DFT results

Si-O bond cleavage in Si(OH)2-O of ring Si(OH)2O(SiH2O)3 by H2PO4⁻ in water (SiO2 cluster model), with 3 extra explicit water molecules and 1 M etchant, via an associative route by ωB97M-V/SMD//B3LYP-D4 (remark: this method missed its lab check; the change with temperature is unreliable) => activation free energy at 80 °C (largest rise from the reactants or any earlier minimum) 81.0 kJ/mol, log10 of the Eyring rate constant per bond (s⁻¹) at 80 °C and 1 M etchant 0.9, activation free energy at 160 °C (largest rise from the reactants or any earlier minimum) 99.1 kJ/mol, log10 of the Eyring rate constant per bond (s⁻¹) at 160 °C and 1 M etchant 1.0
acidic Si–O hydrolysis (cluster: SiF3-OSi(OH)3, model for: SiO2, etchant: aq. H3O⁺), with 4 extra explicit water molecules and 1 M etchant, via an associative route by ωB97M-V/SMD//B3LYP-D4 (remark: this method missed its lab check; the change with temperature is unreliable; probably too high, as the hydronium must stay beside the bond) => activation free energy at 80 °C (largest rise from the reactants or any earlier minimum) 63.5 kJ/mol, log10 of the Eyring rate constant per bond (s⁻¹) at 80 °C and 1 M etchant 3.5, activation free energy at 160 °C (largest rise from the reactants or any earlier minimum) 81.9 kJ/mol, log10 of the Eyring rate constant per bond (s⁻¹) at 160 °C and 1 M etchant 3.1
aqueous TaO(OH)2-OTaO(OH)2 + H3PO4 reaction (Ta–O cleavage, Ta2O5 cluster model), 6 additional explicit waters, etchant concentration 1 mol/L, via initial coordination of the entering group to the metal by ωB97M-V/SMD//B3LYP-D4 (remark: this method missed its lab check; the change with temperature is unreliable; the metal has fewer neighbors than in many solids, so may react far more easily than its film; the metal may hold too few waters; ωB97M-V's barriers on metals are below measured ones; forms with a further bridge, which can be much lower, were left out) => activation free energy at 80 °C (largest rise from the reactants or any earlier minimum) 67.6 kJ/mol, log10 of the Eyring rate constant per bond (s⁻¹) at 80 °C and 1 M etchant 2.9, activation free energy at 160 °C (largest rise from the reactants or any earlier minimum) 68.9 kJ/mol, log10 of the Eyring rate constant per bond (s⁻¹) at 160 °C and 1 M etchant 4.6
the aqueous cleavage of the Ge-O bond of Ge(OH)3-OGe(OH)3 (a cluster model of GeO2) by HF2⁻, 4 further explicit waters, etchant at 1 mol/L, associative path by ωB97M-V/SMD//B3LYP-D4 (remark: this method missed its lab check; the change with temperature is unreliable) => activation free energy at 80 °C (largest rise from the reactants or any earlier minimum) 36.4 kJ/mol, log10 of the Eyring rate constant per bond (s⁻¹) at 80 °C and 1 M etchant 7.5
aqueous oxidation of the Si-Si bond of SiH-Si under the dimer of a nine-atom cage cut from Si(100) and capped with H (a cluster model of silicon) by peracetic acid, stepwise oxidation mechanism, 3 additional explicit waters, etchant concentration 1 mol/L by ωB97M-V/SMD//B3LYP-D4 (remark: this method missed its lab check; the change with temperature is unreliable) => activation free energy at 80 °C (largest rise from the reactants or any earlier minimum) 119.2 kJ/mol, log10 of the Eyring rate constant per bond (s⁻¹) at 80 °C and 1 M etchant -4.8
aqueous-phase scission of the aluminum–arsenic bond in Al(OH)2(H2O)-AsH2 (a molecular model for AlAs) by the OH⁻ ion, 3 additional explicit water molecules, 1 M etchant, hydrolysis by ωB97M-V/SMD//B3LYP-D4 (remark: this method missed its lab check; the change with temperature is unreliable; the metal has fewer neighbors than in many solids, so may react far more easily than its film; the metal may hold too few waters; ωB97M-V's barriers on metals are below measured ones) => activation free energy at 80 °C (largest rise from the reactants or any earlier minimum) 21.7 kJ/mol, log10 of the Eyring rate constant per bond (s⁻¹) at 80 °C and 1 M etchant 9.7
the aqueous cleavage of the Si-Si bond of Si(OH)3-SiH(SiH3)2 (a cluster model of silicon) by water, 3 further explicit waters, in pure water, associative path by ωB97M-V/SMD//B3LYP-D4 (remark: this method missed its lab check; the change with temperature is unreliable) => activation free energy at 80 °C (largest rise from the reactants or any earlier minimum) 96.0 kJ/mol, common logarithm of the transition-state theory (TST) rate per bond per second in pure water at 80 °C -1.3, activation free energy at 160 °C (largest rise from the reactants or any earlier minimum) 111.4 kJ/mol, common logarithm of the transition-state theory (TST) rate per bond per second in pure water at 160 °C -0.5
the aqueous cleavage of the Si-O bond of SiF3-OSi(OH)3 (a cluster model of SiO2) by H3PO4, 4 further explicit waters, etchant at 1 mol/L, associative path by ωB97M-V/SMD//B3LYP-D4 (remark: this method missed its lab check; the change with temperature is unreliable; the vibrations don't confirm a saddle) => activation free energy at 80 °C (largest rise from the reactants or any earlier minimum) 54.3 kJ/mol, log10 of the Eyring rate constant per bond (s⁻¹) at 80 °C and 1 M etchant 4.8, activation free energy at 160 °C (largest rise from the reactants or any earlier minimum) 73.9 kJ/mol, log10 of the Eyring rate constant per bond (s⁻¹) at 160 °C and 1 M etchant 4.0